First-principles data

crystal & space group & system & functional & V/N [Å³ per atom] \\
\hline
ordered Cd$_{0.8}$Zn$_{0.2}$Se & I$\bar{4}$ & -3.6% biaxial strain parallel to (001) & SevenNet-l3i5+D3(BJ) (machine-learned potential) & 26.8 \\